Computed values

La7Co4InGe12 (P4/m) was studied in r²SCAN, where its total magnetic moment per atom equals 0.00 Bohr magnetons per atom.
NaMgNpBr6 (P-31c, no. 163) was studied in r2SCAN+rVV10, where its total magnetic moment per atom equals 0.44 Bohr magnetons per atom.
KV(HPO3)2 (Cmc21) was studied in r2SCAN+U, where its total magnetic moment per atom equals 0.17 Bohr magnetons per atom.
Within r²SCAN, CeZn3 (Pnma, no. 62) is found to have a total magnetic moment per atom of 0.00 Bohr magnetons per atom.
Within r²SCAN, KCaPdF6 (Imma, no. 74) is found to have a total magnetic moment per atom of 0.00 Bohr magnetons per atom.
Within r2SCAN+rVV10, Ba2GdAlTe5 (P-1, no. 2) is found to have a total magnetic moment per atom of 0.00 Bohr magnetons per atom.
Within r²SCAN, NaEuTl2 (Fm-3m, no. 225) is found to have a total magnetic moment per atom of 0.00 Bohr magnetons per atom.
La2V2N3 (C2/m, no. 12) was studied in r²SCAN, where its total magnetic moment per atom equals 0.00 Bohr magnetons per atom.
K3LiU3S8 (R-3m, no. 166) was studied in r2SCAN+rVV10, where its total magnetic moment per atom equals 0.40 Bohr magnetons per atom.
Sr4RuO6 (R-3c, no. 167) was studied in r²SCAN, where its total magnetic moment per atom equals 0.00 Bohr magnetons per atom.
Within r²SCAN, Sr4MgFe2O6S2 (P-4m2, no. 115) is found to have a total magnetic moment per atom of 0.00 Bohr magnetons per atom.
Na2CaCoCl6 (R3, no. 146) was studied in r2SCAN+U, where its total magnetic moment per atom equals 0.30 Bohr magnetons per atom.
Li2CoF5 (C2/c, no. 15) was studied in r2SCAN+U, where its total magnetic moment per atom equals 0.00 Bohr magnetons per atom.
Mn2WAl (Fm-3m, no. 225) was studied in r²SCAN, where its total magnetic moment per atom equals 1.29 Bohr magnetons per atom.
NiPd14Pt (Amm2, no. 38) was studied in r²SCAN, where its total magnetic moment per atom equals 0.45 Bohr magnetons per atom.
Experimentally, NiCr2O4 (spinel) has a saturation moment per atom of 0.043 μB (4.2 K, at 7.4 kG). Within r2SCAN+U, nickel chromite (Ima2, no. 46) is found to have a total magnetic moment per atom of 0.00 Bohr magnetons per atom.
VNiPt14 (P4/mmm, no. 123) was studied in r²SCAN, where its total magnetic moment per atom equals 0.00 Bohr magnetons per atom.
Ni2Co3S8 (P63mc) was studied in r²SCAN, where its total magnetic moment per atom equals 0.00 Bohr magnetons per atom.
Within r2SCAN+U+rVV10, TlCaFeCl5 (C2/c, no. 15) is found to have a total magnetic moment per atom of 0.00 Bohr magnetons per atom.
Within r²SCAN, Ra2ZnIrO6 (Fm-3m, no. 225) is found to have a total magnetic moment per atom of 0.00 Bohr magnetons per atom.
Ag2BiZnF8 (P2/m, no. 10) was studied in r²SCAN, where its total magnetic moment per atom equals 0.08 Bohr magnetons per atom.
Within r²SCAN, SrNi3Ir2 (Cmcm, no. 63) is found to have a total magnetic moment per atom of 0.34 Bohr magnetons per atom.
Within r²SCAN, CeNiZn (P-62m, no. 189) is found to have a total magnetic moment per atom of 0.15 Bohr magnetons per atom.
Within r2SCAN+U, AcMn3Ga4O12 (Im-3) is found to have a total magnetic moment per atom of 0.00 Bohr magnetons per atom.